Computed values

formula  symmetry  functional  calculated smallest direct gap [eV]
Cs2OsO4Cl2  P-4m2  HSE  2.43